Computed values

SiMe4 adsorbed on fluorinated monoclinic ZrO2(-111), with 18.0 F per nm² (molecularly adsorbed at 0.75 per nm²) was studied in r2SCAN+rVV10 (remark: the surface is metastable, as it has a lower form), where its shortest bond from adsorbate H to surface Zr equals 2.73 Å and its largest change in Si-C bond length on adsorption equals 0.014 Å.